Calculated properties

According to r2SCAN meta-GGA, Ti24Ge5N21 in P-3m1 has a total magnetic moment per atom of 0.00 μB per atom.
At the r2SCAN meta-GGA level, Ti2O3F2 in Cmmm shows a total magnetic moment per atom of 0.00 μB per atom.
According to r2SCAN meta-GGA, intermetallic Zr3Os2Hg2 in R3 has a total magnetic moment per atom of 0.00 μB per atom.
At the r2SCAN+rVV10 level, LiZnBeAlSe4 in Pc shows a total magnetic moment per atom of 0.00 μB per atom.
According to r2SCAN+rVV10, indium gallium aluminum oxide (InGa2AlO6) in C2/c has a total magnetic moment per atom of 0.00 μB per atom.
At the r2SCAN+rVV10 level, NaGaSe2 in Fdd2 shows a total magnetic moment per atom of 0.00 μB per atom.
According to r2SCAN+rVV10, yttrium gallium telluride (Y5GaTe4) in C2/m has a total magnetic moment per atom of 0.00 μB per atom.
At the r2SCAN+U level, titanium tantalum oxide (Ti2Ta2O9) in Cmmm shows a total magnetic moment per atom of 0.00 μB per atom.
At the r2SCAN meta-GGA level, Ir5Ge2B in I4/mcm shows a total magnetic moment per atom of 0.00 μB per atom.
According to r2SCAN meta-GGA, lanthanum ruthenium rhodium germanide (La2RuRhGe2) in P-4m2 has a total magnetic moment per atom of 0.00 μB per atom.
At the r2SCAN meta-GGA level, samarium magnesium silicide (SmMgSi) in P-62m (remark: 4f moments left out) shows a total magnetic moment per atom of 0.29 μB per atom.
At the r2SCAN meta-GGA level, Li3Ga3As4O12 in I-43d shows a total magnetic moment per atom of 0.00 μB per atom.
At the r2SCAN meta-GGA level, magnesium hafnium oxide (Mg2Hf5O12) in P-1 shows a total magnetic moment per atom of 0.00 μB per atom.
According to r2SCAN+rVV10, manganese aluminum nitride (Mn2AlN3) in P-3m1 has a total magnetic moment per atom of 0.00 μB per atom.
According to r2SCAN meta-GGA, lanthanum yttrium germanide (LaY3Ge3) in R3c has a total magnetic moment per atom of 0.00 μB per atom.
According to r2SCAN meta-GGA, CuSbF6 in Fm-3m has a total magnetic moment per atom of 0.00 μB per atom.